According to r2SCAN+rVV10 with HSE06 band edges, Pnma YCuS2(100) on P63mc ZnS(10-10) has a valence-band edge of YCuS2 above that of ZnS of 0.550 eV and a conduction-band edge of YCuS2 above that of ZnS of -0.240 eV.
According to r2SCAN+rVV10 with HSE06 band edges, a rhombohedral NaErS2(0001)/hexagonal MoTe2(0001) stack (remark: 4f levels left out) has a valence-band edge of NaErS2 above that of MoTe2 of 0.394 eV and a conduction-band edge of NaErS2 above that of MoTe2 of 2.32 eV.
According to r2SCAN+rVV10 with HSE06 band edges, Pnma YF3(010) on I-42m Cu2ZnGeS4(110) has a valence-band edge of YF3 above that of Cu2ZnGeS4 of -4.97 eV and a conduction-band edge of YF3 above that of Cu2ZnGeS4 of 3.68 eV.
At the r2SCAN+rVV10 with HSE06 band edges level, a tetragonal Ba3In2O6(001)/cubic PbSe(100) stack shows a valence-band edge of Ba3In2O6 above that of PbSe of -2.09 eV and a conduction-band edge of Ba3In2O6 above that of PbSe of -0.289 eV.
According to r2SCAN+rVV10 with HSE06 band edges, a perovskite PrScO3(001)/cubic Si(100) stack, fit 3 (remark: 4f levels left out) has a valence-band edge of PrScO3 above that of Si of -3.67 eV and a conduction-band edge of PrScO3 above that of Si of 1.28 eV.
According to r2SCAN+rVV10 with HSE06 band edges, a trigonal SrMg2As2(0001)/TiO2(100) [P42/mnm] stack has a valence-band edge of SrMg2As2 above that of TiO2 of 2.90 eV and a conduction-band edge of SrMg2As2 above that of TiO2 of 1.38 eV.
At the r2SCAN+rVV10 with HSE06 band edges level, an orthorhombic BaPbO3(121)/cubic BaF2(110) stack shows a valence-band edge of BaPbO3 above that of BaF2 of 3.07 eV and a conduction-band edge of BaPbO3 above that of BaF2 of -5.25 eV.
According to r2SCAN+rVV10 with HSE06 band edges, a trigonal HfSe2(0001)/cubic Si(100) stack, fit 3 has a valence-band edge of HfSe2 above that of Si of -0.260 eV and a conduction-band edge of HfSe2 above that of Si of -0.377 eV.
According to r2SCAN+rVV10 with HSE06 band edges, a monoclinic HfSe3(001)/orthorhombic SiSe2(110) stack has a valence-band edge of HfSe3 above that of SiSe2 of 0.533 eV and a conduction-band edge of HfSe3 above that of SiSe2 of -1.30 eV.
At the r2SCAN+rVV10 with HSE06 band edges level, a rhombohedral GeSb2Te4(0001)/palmierite-type Sr3V2O8(0001) stack shows a valence-band edge of GeSb2Te4 above that of Sr3V2O8 of 1.34 eV and a conduction-band edge of GeSb2Te4 above that of Sr3V2O8 of -3.66 eV.
At the r2SCAN+rVV10 with HSE06 band edges level, a rhombohedral InSe(0001)/SiO2(001) [P41212] stack shows a valence-band edge of InSe above that of SiO2 of 3.53 eV and a conduction-band edge of InSe above that of SiO2 of -2.90 eV.
At the r2SCAN+rVV10 with HSE06 band edges level, a fluorite CaF2(111)/trigonal ZrSe2(0001) stack shows a valence-band edge of CaF2 above that of ZrSe2 of -3.44 eV and a conduction-band edge of CaF2 above that of ZrSe2 of 5.21 eV.
According to r2SCAN+rVV10 with HSE06 band edges, Pnna BiNbO4(010) on P63/mmc MoSe2(0001) has a valence-band edge of BiNbO4 above that of MoSe2 of -0.612 eV and a conduction-band edge of BiNbO4 above that of MoSe2 of 2.13 eV.
According to r2SCAN+rVV10 with HSE06 band edges, a hexagonal WSe2(0001)/PuBr3-type DyCl3(001) stack, fit 3 (remark: 4f levels left out) has a valence-band edge of WSe2 above that of DyCl3 of 3.57 eV and a conduction-band edge of WSe2 above that of DyCl3 of 0.198 eV.
At the r2SCAN+rVV10 with HSE06 band edges level, a cubic Li2Se(110)/monoclinic TiS3(001) stack shows a valence-band edge of Li2Se above that of TiS3 of 0.151 eV and a conduction-band edge of Li2Se above that of TiS3 of 2.74 eV.
According to r2SCAN+rVV10 with HSE06 band edges, P63mc ZnO(11-20) on I41/amd TiO2(112) has a valence-band edge of ZnO above that of TiO2 of 0.354 eV and a conduction-band edge of ZnO above that of TiO2 of -0.717 eV. In experiments on the interface of TiO2 with ZnO, the valence band offset is 0.06 eV (ZnO's edge is the higher, nanostructure, ZnO nanosheets on rutile TiO2 nanowires, XPS) and the conduction band offset is 0.1 eV (ZnO's edge is the higher, nanostructure, ZnO nanosheets on rutile TiO2 nanowires, XPS and optical gaps).
According to r2SCAN+rVV10 with HSE06 band edges, R-3m RbLuS2(0001) on Pmn21 Ag3PS4(100) has a valence-band edge of RbLuS2 above that of Ag3PS4 of 2.06 eV and a conduction-band edge of RbLuS2 above that of Ag3PS4 of 3.00 eV.
According to r2SCAN+rVV10 with HSE06 band edges, Fm-3m CeO2(110) on Fm-3m PrN(100) (remark: 4f levels left out) has a valence-band edge of CeO2 above that of PrN of -2.49 eV and a conduction-band edge of CeO2 above that of PrN of 0.568 eV.
According to r2SCAN+rVV10 with HSE06 band edges, a hexagonal BN(0001)/scheelite CaWO4(101) stack has a valence-band edge of BN above that of CaWO4 of 0.167 eV and a conduction-band edge of BN above that of CaWO4 of 0.103 eV.
According to r2SCAN+rVV10 with HSE06 band edges, an antifluorite K2Te(110)/trigonal SiO2(01-11) stack, fit 3 has a valence-band edge of K2Te above that of SiO2 of 4.10 eV and a conduction-band edge of K2Te above that of SiO2 of -0.981 eV.
According to r2SCAN+rVV10 with HSE06 band edges, a monoclinic Ta2O5(100)/monoclinic Te2O5(001) stack has a valence-band edge of Ta2O5 above that of Te2O5 of -0.0874 eV and a conduction-band edge of Ta2O5 above that of Te2O5 of 1.26 eV.
At the r2SCAN+rVV10 with HSE06 band edges level, a cubic Tl2PtCl6(111)/hexagonal MoSe2(0001) stack shows a valence-band edge of Tl2PtCl6 above that of MoSe2 of -1.80 eV and a conduction-band edge of Tl2PtCl6 above that of MoSe2 of -0.637 eV.
According to r2SCAN+rVV10 with HSE06 band edges, an orthorhombic MgB7(001)/cubic ZrO2(111) stack has a valence-band edge of MgB7 above that of ZrO2 of 1.90 eV and a conduction-band edge of MgB7 above that of ZrO2 of -0.942 eV.
At the r2SCAN+rVV10 with HSE06 band edges level, a rhombohedral NaLuS2(0001)/hexagonal WSe2(0001) stack shows a valence-band edge of NaLuS2 above that of WSe2 of 0.896 eV and a conduction-band edge of NaLuS2 above that of WSe2 of 2.73 eV.